According to r2SCAN+SOC, SrYAgTe3 (Cmcm, #63) has a hole mass (harmonic mean over directions) of 0.313 m_e. At the GGA-PBEsol level, CsNaMg2As2 (P4mm, #99) shows a hole mass (harmonic mean over directions) of 0.564 m_e, a shear modulus (Hill average) of 11.81 GPa, a Young's modulus (Hill average) of 29.94 GPa, an elastic constant C11 of 63.24 GPa and an elastic constant C12 of 4.12 GPa. According to r2SCAN+rVV10, MgZn5CdS7 (Cm, #8) has a hole mass (harmonic mean over directions) of 0.519 m_e. According to EV93, PbZnTe2 (P-4m2, #115) has a hole mass (harmonic mean over directions) of 0.566 m_e. At the GGA-PBEsol level, Ag3H2F (I4/mmm, #139) (remark: doubtful) shows a hole mass (harmonic mean over directions) of 0.509 m_e. According to HSE, La2In3AgS8 (Imm2, #44) has a hole mass (harmonic mean over directions) of 1.144 m_e and an energy of mixing from La5AgS8 and In5AgS8 in the F-43m structure of 66.15 meV/atom. At the DFT-LDA level, KNaSnPbBr6 (R3, #146) shows a hole mass (harmonic mean over directions) of 0.490 m_e. According to r2SCAN+D4, BaSr2CaS4 (Cmmm) has a hole mass (harmonic mean over directions) of 0.572 m_e. At the optB88-vdW level, LuAlBr6 (C2, #5) shows a hole mass (harmonic mean over directions) of 1.316 m_e and a highest zone-centre vibration of the computed cell of 286.0 cm⁻¹. At the r²SCAN level, Cd2HgZnS4 (P3m1, #156) shows a hole mass (harmonic mean over directions) of 0.343 m_e. At the DFT-LDA level, CdPb5S2Se4 (P1, #1) (remark: doubtful) shows a hole mass (harmonic mean over directions) of 0.227 m_e. According to mBJ, LiBeP (P4/nmm, #129) has a hole mass (harmonic mean over directions) of 0.408 m_e. According to EV93, Na2SnGeI6 (R3, #146) has a hole mass (harmonic mean over directions) of 0.222 m_e. According to GGA-PBEsol, SrCaAuSb (F-43m, #216) has a hole mass (harmonic mean over directions) of 0.096 m_e, a shear modulus (Hill average) of 24.37 GPa, a Young's modulus (Hill average) of 62.29 GPa, an elastic constant C11 of 93.27 GPa and an elastic constant C12 of 23.46 GPa. According to TASK, Sr2AuP (R3m) (remark: doubtful) has a hole mass (harmonic mean over directions) of 1.688 m_e. According to r2SCAN+rVV10, ordered MgS0.8Se0.2 (I4/mmm, #139) has a hole mass (harmonic mean over directions) of 0.505 m_e. At the r2SCAN+SOC level, Tl2HfZrS4Cl2 (Pm, #6) (remark: doubtful) shows a hole mass (harmonic mean over directions) of 1.005 m_e. At the HSE level, Li2HgSiTe4 (I-42m, #121) (remark: doubtful) shows a hole mass (harmonic mean over directions) of 0.372 m_e. At the r2SCAN-L level, RbSrH2F (P4/mmm, #123) shows a hole mass (harmonic mean over directions) of 0.903 m_e. At the r²SCAN level, BaCa3MgTe5 (Cm, #8) shows a hole mass (harmonic mean over directions) of 0.382 m_e, a shear modulus (Hill average) of 20.76 GPa, a Young's modulus (Hill average) of 51.95 GPa, a Poisson's ratio (Hill average) of 0.251 and a longitudinal speed of sound in a polycrystal of 3.701 km/s. At the HSE level, Ba4SbCl5 (Immm, #71) shows a hole mass (harmonic mean over directions) of 0.696 m_e. According to r2SCAN+D3(BJ), BiAlO2S (P4mm) has a hole mass (harmonic mean over directions) of 0.559 m_e. According to HLE16, ZnPb2HgS4 (P-42m, #111) has a hole mass (harmonic mean over directions) of 1.020 m_e. At the r2SCAN+D3(BJ)-ATM level, MgInAlO4 (Imma, #74) shows a hole mass (harmonic mean over directions) of 1.434 m_e. At the rMS-RPBEl level, Mg2SeTe (P4/mmm) (remark: doubtful) shows a hole mass (harmonic mean over directions) of 0.365 m_e. According to GGA-PBEsol, Na2MgZnAs2 (P-4m2, #115) has a hole mass (harmonic mean over directions) of 0.155 m_e, a shear modulus (Hill average) of 23.24 GPa, a Young's modulus (Hill average) of 58.05 GPa, an elastic constant C11 of 88.54 GPa and an elastic constant C12 of 11.37 GPa. According to GGA-PBEsol, AsCrF6 (R-3) (remark: doubtful) has a hole mass (harmonic mean over directions) of 3.909 m_e. At the PBEsol+D3(BJ) level, Mg2Al2S2Se3 (P-3m1, #164) shows a hole mass (harmonic mean over directions) of 0.522 m_e, a shear modulus (Hill average) of 25.65 GPa, a Young's modulus (Hill average) of 65.54 GPa, an elastic constant C11 of 104.7 GPa and an elastic constant C12 of 38.86 GPa. At the r2SCAN-L level, AlFeB2O6 (R-3) (remark: not the ground state; doubtful) shows a hole mass (harmonic mean over directions) of 2.672 m_e. According to r²SCAN, Sr2HfSe4 (Pbam, #55) has a hole mass (harmonic mean over directions) of 0.501 m_e. According to LMBJ, K2Li4BiAs (Pmm2, #25) (remark: doubtful) has a hole mass (harmonic mean over directions) of 0.431 m_e. At the GGA-PBEsol level, ordered Sn0.1Si0.9 (I-4, #82) shows a hole mass (harmonic mean over directions) of 0.209 m_e, a shear modulus (Hill average) of 56.02 GPa, a Young's modulus (Hill average) of 138.2 GPa, an elastic constant C11 of 151.4 GPa and an elastic constant C12 of 49.01 GPa.